First-principles data

HSE06+SOC predicts that electrons as charge carriers in Gd2S3-type scandium(III) oxide in Pnma, #62 has an absolute Seebeck coefficient S(T = 300 K) at doping level N = 1e+21 cm⁻³ of -23 μV K⁻¹.
HSE06+SOC predicts that electrons in PbTiO4 in I41md has an absolute Seebeck coefficient S(T = 300 K) at doping level N = 1e+18 cm⁻³ of -359 μV K⁻¹, an absolute Seebeck coefficient S(T = 300 K) at doping level N = 1e+19 cm⁻³ of -178 μV K⁻¹, an absolute Seebeck coefficient S(T = 300 K) at doping level N = 1e+20 cm⁻³ of -89 μV K⁻¹ and an absolute Seebeck coefficient S(T = 300 K) at doping level N = 1e+21 cm⁻³ of -32 μV K⁻¹.
HSE06+SOC gives p-type transport in AgGeRhS4 in Imma, #74 an absolute Seebeck coefficient S(T = 300 K) at doping level N = 1e+18 cm⁻³ of 586 μV K⁻¹, an absolute Seebeck coefficient S(T = 300 K) at doping level N = 1e+19 cm⁻³ of 390 μV K⁻¹, an absolute Seebeck coefficient S(T = 300 K) at doping level N = 1e+20 cm⁻³ of 212 μV K⁻¹ and an absolute Seebeck coefficient S(T = 300 K) at doping level N = 1e+21 cm⁻³ of 94 μV K⁻¹.
HSE06+SOC gives p-type transport in BiKLi6O6 in R-3m, #166 an absolute Seebeck coefficient S(T = 300 K) at doping level N = 1e+18 cm⁻³ of 720 μV K⁻¹, an absolute Seebeck coefficient S(T = 300 K) at doping level N = 1e+19 cm⁻³ of 522 μV K⁻¹, an absolute Seebeck coefficient S(T = 300 K) at doping level N = 1e+20 cm⁻³ of 325 μV K⁻¹ and an absolute Seebeck coefficient S(T = 300 K) at doping level N = 1e+21 cm⁻³ of 140 μV K⁻¹.
HSE06+SOC gives p-type transport in Bi2CaO6 in P-31m, #162 (remark: The holes are so heavy that they may hop rather than move in bands, which the calculation assumes) an absolute Seebeck coefficient S(T = 300 K) at doping level N = 1e+18 cm⁻³ of 783 μV K⁻¹, an absolute Seebeck coefficient S(T = 300 K) at doping level N = 1e+19 cm⁻³ of 585 μV K⁻¹, an absolute Seebeck coefficient S(T = 300 K) at doping level N = 1e+20 cm⁻³ of 388 μV K⁻¹ and an absolute Seebeck coefficient S(T = 300 K) at doping level N = 1e+21 cm⁻³ of 203 μV K⁻¹.
r2SCAN+SOC predicts that electrons as charge carriers in N4Ti2Zr in Cmcm, #63 (remark: The undoped crystal's own electrons and holes change the coefficient by 10 μV/K or more up to 10²⁰ per cm³ at 300 K, up to 10²¹ at 600 K and up to 10²¹ at 900 K, and the second set's often at heavier doping and lower temperature too. Those values, of which some even have their sign reversed, hang on the overlap, and on giving electrons and holes the same relaxation time. r2SCAN can close a real gap. HSE06 gives these bands no gap) has an absolute Seebeck coefficient S(T = 300 K) at doping level N = 1e+20 cm⁻³ of 1 μV K⁻¹.
HSE06+SOC predicts that p-type transport in InSbTe2 in R3m, #160 has an absolute Seebeck coefficient S(T = 300 K) at doping level N = 1e+19 cm⁻³ of 9 μV K⁻¹.
hybrid DFT (HSE06) predicts that electrons as charge carriers in B2Ir3Sm in P6/mmm, #191 has an absolute Seebeck coefficient S(T = 300 K) at doping level N = 1e+18 cm⁻³ of -5 μV K⁻¹, an absolute Seebeck coefficient S(T = 300 K) at doping level N = 1e+19 cm⁻³ of -5 μV K⁻¹, an absolute Seebeck coefficient S(T = 300 K) at doping level N = 1e+20 cm⁻³ of -5 μV K⁻¹ and an absolute Seebeck coefficient S(T = 300 K) at doping level N = 1e+21 cm⁻³ of -5 μV K⁻¹.
HSE06+SOC gives p-type transport in GaRhRuTi in F-43m, #216 an absolute Seebeck coefficient S(T = 300 K) at doping level N = 1e+18 cm⁻³ of 40 μV K⁻¹, an absolute Seebeck coefficient S(T = 300 K) at doping level N = 1e+19 cm⁻³ of 155 μV K⁻¹ and an absolute Seebeck coefficient S(T = 300 K) at doping level N = 1e+20 cm⁻³ of 64 μV K⁻¹.
HSE06+SOC predicts that p-type transport in sodium peroxodisulfate in P-1, #2 (remark: The holes are so heavy that they may hop rather than move in bands, which the calculation assumes) has an absolute Seebeck coefficient S(T = 300 K) at doping level N = 1e+18 cm⁻³ of 785 μV K⁻¹, an absolute Seebeck coefficient S(T = 300 K) at doping level N = 1e+19 cm⁻³ of 587 μV K⁻¹, an absolute Seebeck coefficient S(T = 300 K) at doping level N = 1e+20 cm⁻³ of 388 μV K⁻¹ and an absolute Seebeck coefficient S(T = 300 K) at doping level N = 1e+21 cm⁻³ of 191 μV K⁻¹.
HSE06+SOC predicts that p-type transport in Cl2CsCu2I in P21/m, #11 has an absolute Seebeck coefficient S(T = 300 K) at doping level N = 1e+18 cm⁻³ of 616 μV K⁻¹, an absolute Seebeck coefficient S(T = 300 K) at doping level N = 1e+19 cm⁻³ of 418 μV K⁻¹, an absolute Seebeck coefficient S(T = 300 K) at doping level N = 1e+20 cm⁻³ of 228 μV K⁻¹ and an absolute Seebeck coefficient S(T = 300 K) at doping level N = 1e+21 cm⁻³ of 64 μV K⁻¹.
HSE06+SOC predicts that electrons in Sr5Bi2OS in P4/mmm has an absolute Seebeck coefficient S(T = 300 K) at doping level N = 1e+18 cm⁻³ of -383 μV K⁻¹, an absolute Seebeck coefficient S(T = 300 K) at doping level N = 1e+19 cm⁻³ of -197 μV K⁻¹, an absolute Seebeck coefficient S(T = 300 K) at doping level N = 1e+20 cm⁻³ of -66 μV K⁻¹ and an absolute Seebeck coefficient S(T = 300 K) at doping level N = 1e+21 cm⁻³ of -35 μV K⁻¹.